Calculations on the (001) surface of FePtSi2 in P21 (4.7 Å film) with WC (remark: doubtful) yield an ionization energy of 5.0 eV.
Calculations on an isolated sheet of S1 Se1 Zr1 in P3m1 (3L) with SCAN (remark: doubtful) yield an ionization energy of 6.1 eV.
Calculations on an Ag1 F4 Y1(11-20) slab in R-3m (7.9 Å slab) with HSE06 yield an ionization energy of 7.6 eV.
Calculations on a sheet of NiBr2 in R-3m (3 layers) with rVV10 yield an ionization energy of 6.1 eV.